Compound  Case  Theory  Remark  Result
In-Ga-Zn oxide (amorphous, 2:1:3 metal atomic ratio)  metal with a share of the trapped electrons at interstitial H (charge -1; with two electrons trapped on metals)  DFT (r2SCAN)  such values missed their lab check, which had only other elements; a learned potential made the glass; some sites may ionize in a larger cell; some sites aren't minima in HSE06; most sites include a lasting rearrangement of the glass; most sites are probably less stable than at charge +1  average absolute ¹¹⁵In quadrupole coupling constant C_Q for the 7 sites where In is bonded to 5 O 309 MHz
low-density non-crystalline InGaZnO$_4$ (mass density 5.24 g/cm³)  metal with a share of the trapped electrons at interstitial H (charge -1; with two electrons trapped on metals)  LAK on r2SCAN geometries  such values missed their lab check, which had only other elements; a learned potential made the glass; some sites may ionize in a larger cell; some sites aren't minima in HSE06; most sites include a lasting rearrangement of the glass; most sites are probably less stable than at charge +1  mean absolute nuclear quadrupole coupling constant C_Q of indium-115 across 37 sites where that atom is indium 308 MHz; smallest absolute ¹¹⁵In quadrupole coupling constant C_Q among 37 sites where the atom is In 103 MHz; unsigned quadrupolar coupling C_Q of the ¹¹⁵In nucleus, greatest value among 37 sites where the species is In 473 MHz; 1σ width of the distribution of indium-115 quadrupolar coupling (C_Q) magnitudes over 37 In sites 89 MHz; average absolute ¹¹⁵In quadrupole coupling constant C_Q for the 14 sites where In is bonded to 4 O 292 MHz
In-Ga-Zn oxide (amorphous, 5:1:3 metal atomic ratio)  metal with a share of the trapped electrons at interstitial H (charge -1; with two electrons trapped on metals)  LAK on r2SCAN geometries  such values missed their lab check, which had only other elements; a learned potential made the glass; most sites may ionize in a larger cell; some sites aren't minima in HSE06; most sites include a lasting rearrangement of the glass; most sites are probably less stable than at charge +1  mean absolute nuclear quadrupole coupling constant C_Q of indium-115 across 32 sites where that atom is indium 243 MHz; smallest absolute ¹¹⁵In quadrupole coupling constant C_Q among 32 sites where the atom is In 74 MHz; unsigned quadrupolar coupling C_Q of the ¹¹⁵In nucleus, greatest value among 32 sites where the species is In 433 MHz; 1σ width of the distribution of indium-115 quadrupolar coupling (C_Q) magnitudes over 32 In sites 84 MHz; average absolute ¹¹⁵In quadrupole coupling constant C_Q for the 8 sites where In is bonded to 3 O 323 MHz; average absolute ¹¹⁵In quadrupole coupling constant C_Q for the 17 sites where In is bonded to 4 O 219 MHz
In-Ga-Zn oxide (amorphous, 2:1:1 metal atomic ratio)  metal with a share of the trapped electrons at interstitial H (charge -1; with two electrons trapped on metals)  DFT (r2SCAN)  such values missed their lab check, which had only other elements; a learned potential made the glass; most sites may ionize in a larger cell; some sites aren't minima in HSE06; most sites include a lasting rearrangement of the glass; most sites are probably less stable than at charge +1  mean absolute nuclear quadrupole coupling constant C_Q of indium-115 across 45 sites where that atom is indium 266 MHz; smallest absolute ¹¹⁵In quadrupole coupling constant C_Q among 45 sites where the atom is In 114 MHz; unsigned quadrupolar coupling C_Q of the ¹¹⁵In nucleus, greatest value among 45 sites where the species is In 519 MHz; 1σ width of the distribution of indium-115 quadrupolar coupling (C_Q) magnitudes over 45 In sites 91 MHz; average absolute ¹¹⁵In quadrupole coupling constant C_Q for the 10 sites where In is bonded to 3 O 329 MHz; average absolute ¹¹⁵In quadrupole coupling constant C_Q for the 24 sites where In is bonded to 4 O 253 MHz
amorphous oxide of In and Zn in the atomic ratio 2:1  nearest metal to an H on metal at an O vacancy holding one H (charge -1; with two electrons trapped on metals)  DFT (r2SCAN)  such values missed their lab check, which had only other elements; a learned potential made the glass; most sites may ionize in a larger cell; some sites aren't minima in HSE06; some sites include a lasting rearrangement of the glass; most sites are probably less stable than at charge +1  mean absolute nuclear quadrupole coupling constant C_Q of indium-115 across 12 sites where that atom is indium 260 MHz; smallest absolute ¹¹⁵In quadrupole coupling constant C_Q among 12 sites where the atom is In 94 MHz; unsigned quadrupolar coupling C_Q of the ¹¹⁵In nucleus, greatest value among 12 sites where the species is In 438 MHz; 1σ width of the distribution of indium-115 quadrupolar coupling (C_Q) magnitudes over 12 In sites 111 MHz; size of the quadrupole coupling C_Q of ¹¹⁵In, mean over the 7 sites where it's bonded to 4 O and 1 H 259 MHz; size of the quadrupole coupling C_Q of ¹¹⁵In, mean over the 4 sites where it's bonded to 5 O and 1 H 243 MHz
amorphous In-Ga-Zn oxide (In:Ga:Zn = 4:1:1)  metal with a share of the trapped electrons at an O vacancy (charge 0)  LAK on r2SCAN geometries  such values missed their lab check, which had only other elements; a learned potential made the glass; some sites may ionize in a larger cell; some sites aren't minima in HSE06; some sites include a lasting rearrangement of the glass  mean absolute nuclear quadrupole coupling constant C_Q of indium-115 across 36 sites where that atom is indium 240 MHz; smallest absolute ¹¹⁵In quadrupole coupling constant C_Q among 36 sites where the atom is In 90 MHz; unsigned quadrupolar coupling C_Q of the ¹¹⁵In nucleus, greatest value among 36 sites where the species is In 460 MHz; 1σ width of the distribution of indium-115 quadrupolar coupling (C_Q) magnitudes over 36 In sites 84 MHz; average absolute ¹¹⁵In quadrupole coupling constant C_Q for the 5 sites where In is bonded to 3 O 321 MHz; average absolute ¹¹⁵In quadrupole coupling constant C_Q for the 24 sites where In is bonded to 4 O 239 MHz
amorphous oxide of In and Ga in the atomic ratio 1:2  nearest metal to an H on metal at interstitial H (charge -1)  DFT (r2SCAN)  such values missed their lab check, which had only other elements; a learned potential made the glass; some sites include a lasting rearrangement of the glass; most sites probably have a lower form  mean absolute nuclear quadrupole coupling constant C_Q of indium-115 across 10 sites where that atom is indium 278 MHz; smallest absolute ¹¹⁵In quadrupole coupling constant C_Q among 10 sites where the atom is In 205 MHz; unsigned quadrupolar coupling C_Q of the ¹¹⁵In nucleus, greatest value among 10 sites where the species is In 397 MHz; 1σ width of the distribution of indium-115 quadrupolar coupling (C_Q) magnitudes over 10 In sites 64 MHz; size of the quadrupole coupling C_Q of ¹¹⁵In, mean over the 3 sites where it's bonded to 4 O and 1 H 243 MHz; size of the quadrupole coupling C_Q of ¹¹⁵In, mean over the 6 sites where it's bonded to 5 O and 1 H 275 MHz
In-Ga-Zn oxide (amorphous, 1:2:1 metal atomic ratio)  nearest metal to an H on metal at interstitial H (charge -1)  LAK on r2SCAN geometries  such values missed their lab check, which had only other elements; a learned potential made the glass; some sites include a lasting rearrangement of the glass; most sites probably have a lower form  mean absolute nuclear quadrupole coupling constant C_Q of indium-115 across 4 sites where that atom is indium 381 MHz; smallest absolute ¹¹⁵In quadrupole coupling constant C_Q among 4 sites where the atom is In 318 MHz; unsigned quadrupolar coupling C_Q of the ¹¹⁵In nucleus, greatest value among 4 sites where the species is In 474 MHz; 1σ width of the distribution of indium-115 quadrupolar coupling (C_Q) magnitudes over 4 In sites 75 MHz